(101)-oriented alpha-cristobalite SiO$_2$ with 4.9 Q3 Si-OH surface sites per nm², band of the Si-O stretch of OH bonded to Si (mixed with the motion of the slab's own bonds; bend of OH bonded to Si; the higher in wavenumber of 2 such; 2 modes per cell) at the reacting site before the step O-MoCl4* + N2H4 → O-MoCl3(NHNH2)* + HCl (earlier: MoCl5 binds at O-H and loses Cl as HCl), cell covering 1.6 square nanometres by rev-vdW-DF2 (remark: such values missed their lab check in r2SCAN+rVV10) => harmonic wavenumber (intensity-weighted mean) 947 cm-1